First-principles data

crystal  case  theory  remark  reduction of the lattice thermal conductivity at 300 K [%]  added thermal resistivity at 300 K [m K/kW]
cubic diamond (carbon)  substitutional barium atom (Ba_C), charge state +2, 2 unpaired electrons, free-carrier scattering neglected, defect concentration 1 × 10²⁰ cm⁻³  r2SCAN + T-matrix and Boltzmann transport  this method missed its lab check on dopants that give free carriers; leaves out scattering by the defect's spin or reorientation  83  2.1
rutile stannic oxide  chromium incorporated on the tin sublattice (Cr_Sn), 1×10^20 uncharged defects per cm³, each with 2 unpaired electrons, mean over directions  HSE06 (partly with r2SCAN force constants) + T-matrix and Boltzmann transport  the same calculation in r2SCAN missed its lab check; leaves out scattering by the defect's spin or reorientation  16  3.9